* Mo [Im-3m, cubic], iron substitutional: r²SCAN (remark: the same calculation in PBEsol missed its lab check) relaxation volume -2.9 Å³, slope of the formation energy with tensile biaxial strain in the (110) plane 54 meV/%, slope of the formation energy with tensile strain under uniaxial stress along [100] 25 meV/%
* removal of one hydrogen atom from an isolated RuH(CO)3 molecule to leave Ru(CO)3: CCSD(T)//ωB97X-D3(BJ) (remark: not checked against measurements) bond dissociation energy at 0 K 2.54 eV
* GaP [F-43m, cubic], Sb substituting for Ga at the (110) antiphase boundary, after sliding sideways from the ideal structure, charge 0, relative to its site in the bulk: r²SCAN (VASP) (remark: not checked against measurements; the reference site may not be converged) site energy (0.9 Å from the fault's middle, beside 3 P and 1 Ga) -0.731 eV, site energy (2.9 Å from the fault's middle, beside 4 P) -0.488 eV, site energy (4.9 Å from the fault's middle, beside 4 P) -0.025 eV, site energy (6.8 Å from the fault's middle, beside 4 P) -0.224 eV
* the gas-phase reaction PtMe2(tmeda) → PtMe(tmeda) + Me, tmeda: tetramethylethylenediamine: PBE0-D3(BJ) (remark: not checked against measurements) bond dissociation enthalpy at 298 K 305.0 kJ/mol, reaction entropy at 298 K and 1 bar 180 J/(mol K)
* vacuum-separated HfO2 (110) slab containing 8 cation layers and constructed from the monoclinic structure (space group P21/c), 2×1 cell, bare: r²SCAN+rVV10 (remark: not checked against measurements) mean cation Bader charge in cation layer 1 (counted from the surface, mean of both faces) 2.58 e, mean cation Bader charge in cation layer 2 (counted from the surface, mean of both faces) 2.63 e, mean cation Bader charge in cation layer 3 (counted from the surface, mean of both faces) 2.65 e, mean cation Bader charge in cation layer 4 (counted from the surface, mean of both faces) 2.65 e
* amorphous In-Ga-Zn oxide (In:Ga:Zn = 1:1:4), O atom (bonded to 1 Ga and 3 Zn at 1.84 to 2.22 Å), defect-free, quenched sample 2: HSE06 on r²SCAN geometries (remark: such values missed their lab check; a learned potential made the glass) quadrupole coupling C_Q of ¹⁷O -3.50 MHz
* clean Pt(111), MoOCl4 adsorbed, 1.07 nm² cell: transition-state theory on r²SCAN+rVV10 (remark: its electronic state is in doubt) Arrhenius activation energy of molecular desorption (250 °C) 2.47 eV, log10 of the prefactor of molecular desorption in s⁻¹ (250 °C) 17.1, log10 of the rate constant of molecular desorption in s⁻¹ (150 °C) -12.3, log10 of the rate constant of molecular desorption in s⁻¹ (250 °C) -6.7, log10 of the rate constant of molecular desorption in s⁻¹ (350 °C) -2.9, log10 of the rate constant of molecular desorption in s⁻¹ (450 °C) -0.1
* pair of neutral Cl and La atoms in vacuum, lowest electronic state found, relative to the separate atoms: scalar-relativistic CCSD(T) (remark: not checked against measurements) interaction energy (0.4 Å apart) 3048.7 eV, interaction energy (0.45 Å apart) 2217.5 eV, interaction energy (0.5 Å apart) 1657.7 eV, interaction energy (0.6 Å apart) 951.9 eV, interaction energy (0.7 Å apart) 574.9 eV, interaction energy (0.8 Å apart) 373.3 eV
* ordered Ge0.25Si0.75 [P-4m2, tetragonal], hydrogen replacing germanium, an ordered alloy: r²SCAN unpaired electrons (charge 0) 1, unpaired electrons (charge -1) 0.0, local moment on the H atom (charge 0, in its PAW sphere) 0.00 μB
* three-step thermal ALD of Ir on the Ir(111) surface (Ir(acac)(CO)2 → O2 → H2), doses: 10 Pa for 2 s then 100 Pa for 10 s then 100 Pa for 10 s, with 5 s purges, acac: acetylacetonate: a mean-field microkinetic model on rev-vdW-DF2 (worse than guessing on published processes) (remark: this model missed its lab check; the model has no sink for the precursor's carbon, so any that stays limits growth; no growth of Ir; that may be false, as this functional puts deposition too far uphill) net Ir growth per cycle (100 °C) 0.040 atoms/nm²
* amorphous InGaZnO4 of low density (5.24 g/cm³), O atom (bonded to 1 In, 1 Ga and 1 Zn; 2.76 Å from the defect) at an O vacancy holding one H (charge +1; as H on metal; the missing O was bonded to 1 In, 2 Ga and 1 Zn; nearest metals Ga at 2.0 Å, Ga at 2.0 Å, Zn at 2.1 Å, In at 2.4 Å and Zn at 3.7 Å): r²SCAN (remark: not checked against measurements; a learned potential made the glass; the structure isn't a minimum in HSE06; without the cell's charged background, about 0.2 eV higher per unit of positive charge; with the core hole its sign may differ) initial-state O 1s binding-energy shift (relative to its element's mean in the defect-free film) -0.27 eV, initial-state O 1s binding-energy shift (relative to the same atom without the defect) 0.41 eV
* c-In2O3, zinc replacing indium paired with an interstitial hydrogen atom, charge +1, spin 1/2, on the In site with 6 O at a mean 2.19 Å, about C1 symmetry, nucleus: In with 6 O at 2.13 to 2.29 Å, 4.79 Å from the atom with the most spin: HSE (remark: the sign means little, as η is near 1) quadrupole coupling eQVzz/h of ¹¹⁵In -96.8 MHz, field-gradient asymmetry η 0.97